monoclinic hafnia (P2₁/c), Ca-Cu pair (Ca_{Hf}–Cuᵢ), charge +2, spin 1/2, about C1 symmetry, nucleus: O with 3 Hf at 2.02 to 2.11 Å, 4.91 Å from the atom with the most spin; r2SCAN on HSE06 geometries; CQ(¹⁷O) 0.68 MHz; net unpaired spin inside the atomic Voronoi polyhedron 0.031 electrons